bare Pt(111) substrate, ordered monolayer of the phosphonic acid C7H9O3P (R-PO(OH)2 → RPO3H* + ½ H2, R = benzyl), areal density 3.75 nm⁻², 1-molecule supercell by rev-vdW-DF2 (remark: this kind of calculation missed its lab check; such changes were mostly too negative; includes a rearrangement of the surface) => overlayer-induced change in work function ΔW -2.00 eV
interstitial Re in amorphous W₂C, largest interstitial voids as initial sites, relaxed, arithmetic mean over sites by r2SCAN meta-GGA (remark: a learned potential made the glass) => q_Bader(Re) at the lowest-barrier saddle point 0.12 e, Bader volume of Re at the saddle point of the lowest-barrier hop 15.2 Å^3, Re magmom at the transition state of the easiest hop 0 μB, dNN(Re) at the saddle point of the lowest-barrier hop 2.06 Å
the aqueous oxidation of the Ge-Ge bond of Ge(OGeH3)3-GeH3 (a cluster model of germanium under its native oxide) by H2O2, 3 further explicit waters, etchant at 1 mol/L, multistep oxidation by PBE0-D3(BJ)/SMD//B3LYP-D4 (remark: this method missed its lab check) => complexation free energy at 25 °C (reactant complex minus separated reactants) 13.0 kJ mol⁻¹, G_rel of the intermediate (adduct, 25 °C, separated reactants as reference) 79.4 kJ mol⁻¹, G(TS2) − G(separated reactants) for Ge–O bond making, Ge–Ge and O–O bond breaking and H transfer at 25 °C 108.9 kJ mol⁻¹, ΔG of the product complex vs. separated reactants (25 °C) -342.2 kJ mol⁻¹
4H-silicon carbide, W incorporated on the Si sublattice, 4H phase, k-type Si position, uncharged defect, 2 unpaired e⁻ by HSE06 (partly with r2SCAN force constants) + T-matrix (remark: not checked against measurements; leaves out scattering by the defect's spin or reorientation; from a small supercell, whose images affect the defect strongly) => lowest phonon resonance frequency (sharp or broad resonance) in the scattering phase shifts 2.6 THz
non-crystalline HfO₂ carrying OH at 6.7 nm⁻², recoil ejection of Hf(OH) from the surface, entire Hf(OH) fragment knocked perpendicularly away from the surface, initially held by 6 Hf–O bonds with its Hf atom 2.22 Å lower than the highest atom, lateral cell area 1.19 nm², 0 K by r2SCAN+rVV10 on r2SCAN geometries (remark: not checked against measurements; a learned potential made the glass) => frozen-fragment dissociation energy for loss of neutral Hf(OH) 20.50 eV
β-gallium oxide, defect pair of Li incorporated on the Ga sublattice and N incorporated on the O sublattice, charge +1, spin 1, on the Ga site with 4 O at a mean 1.84 Å and the O site with 3 Ga at a mean 1.91 Å, about C1 symmetry, nucleus: O with 3 Ga at 1.84 to 1.92 Å, 2.61 Å from the atom with the most spin by DD-PBE0 on HSE06 geometries => a_iso(¹⁷O) -7.98 MHz, anisotropic part b of the ¹⁷O hyperfine interaction (A∥ = a_iso + 2b) -2.27 MHz, nuclear quadrupole coupling constant of ¹⁷O 7.07 MHz, local spin population from Voronoi analysis 0.026 electrons
IrO2 [P42/mnm], Co on Ir's site by r2SCAN meta-GGA => Co Bader charge 1.60 e, μ(Co) 2.76 μB, relaxation volume -2.0 Å^3, d_min(Co-O) 1.96 Å
TaSi₂(101̄2) slab with one Zr atom substituted at the Ta site 3.3 Å below its Si-terminated surface by rev-vdW-DF2 => Zr z-coordinate relative to the top atoms of the clean slab (positive towards vacuum) -3.15 Å, off-site displacement of Zr 0.15 Å, distance between Zr and the closest Si atom 2.66 Å, distance between Zr and the closest Ta atom 3.17 Å, q_Bader(Zr) 1.23 e, maximum host-atom displacement Δr_max 0.66 Å